According to r2SCAN+rVV10, a MgZr₄Rh₅(110) slab (P4/mmm) (9.2 Å thin film) has a calculated electronic band gap of 0.00 eV.
At the HSEsol+SOC level, LaAuGa2 (Cmcm) shows a calculated electronic band gap of 0.00 eV.